formula  space group  system  method  result
SrCuAs  P63/mmc  (10-11) surface, ending in half a plane of Sr over Cu  r²SCAN  shift of the outer Sr atoms toward the vacuum, relative to the slab midplane -0.30 Å
AlFeGa4  I4/mcm  (110) surface, 2 Ga termination above Ga and, on the other side, Ga termination above FeAl  r²SCAN  mean E_surf 0.95 J/m²; tensile surface stress averaged over both faces and all in-plane directions 0.4 N/m